{"formula": "Sr2PaP3", "sg": "Immm", "xc": "r2SCAN+rVV10", "ΔE vs. competing phases [meV/atom]": 49}
{"formula": "Ta7Nb11Te24", "sg": "Pm", "xc": "rev-vdW-DF2", "ΔE vs. competing phases [meV/atom]": 22, "density of states at the Fermi level [per eV per atom]": 0.50}
{"formula": "Sr8Zr2Ta19Fe19Co2Sb21S8", "sg": "P3m1", "xc": "DFT (r2SCAN)", "ΔE vs. competing phases [meV/atom]": 23, "cohesive energy [eV atom⁻¹]": 5.13}
{"formula": "Na3Li3As2", "sg": "Cmce", "xc": "DFT (r2SCAN)", "ΔE vs. competing phases [meV/atom]": 20}
{"formula": "Zr2Ni", "sg": "Fd-3m", "xc": "DFT (r2SCAN)", "ΔE vs. competing phases [meV/atom]": 88, "density of states at the Fermi level [per eV per atom]": 1.35}
{"formula": "ZnIn22SnO32", "sg": "R3m", "xc": "r2SCAN+rVV10", "remark": "with spin-orbit coupling", "ΔE vs. competing phases [meV/atom]": 131}
{"formula": "TiNbTe", "sg": "P4/nmm", "xc": "r2SCAN+rVV10", "ΔE vs. competing phases [meV/atom]": 71, "density of states at the Fermi level [per eV per atom]": 0.78}
{"formula": "BaIr2P2", "sg": "P3_221", "xc": "DFT (r2SCAN)", "remark": "with spin-orbit coupling", "ΔE vs. competing phases [meV/atom]": 32}
{"formula": "PbIn2O4", "sg": "Pnma", "xc": "r2SCAN+rVV10", "remark": "with spin-orbit coupling", "ΔE vs. competing phases [meV/atom]": 47}
{"formula": "LiLaMg2", "sg": "F-43m", "xc": "DFT (r2SCAN)", "ΔE vs. competing phases [meV/atom]": 20, "density of states at the Fermi level [per eV per atom]": 0.33}
{"formula": "Si3B3O9N", "sg": "R32", "xc": "DFT (r2SCAN)", "ΔE vs. competing phases [meV/atom]": 54}
{"formula": "ZnSn2Cl6", "sg": "C2/c", "xc": "DFT (r2SCAN)", "ΔE vs. competing phases [meV/atom]": 8}
{"formula": "Mo2SiSe2S4", "sg": "P-3m1", "xc": "r2SCAN+rVV10", "ΔE vs. competing phases [meV/atom]": 40}
{"formula": "FeGaRh2O6", "sg": "R3", "xc": "r2SCAN+U", "ΔE vs. competing phases [meV/atom]": 63}
{"formula": "MnCo2B4", "sg": "Immm", "xc": "DFT (r2SCAN)", "ΔE vs. competing phases [meV/atom]": 33, "density of states at the Fermi level [per eV per atom]": 0.30}
{"formula": "Sc4Ir7As6", "sg": "Im-3m", "xc": "DFT (r2SCAN)", "remark": "with spin-orbit coupling", "ΔE vs. competing phases [meV/atom]": 60}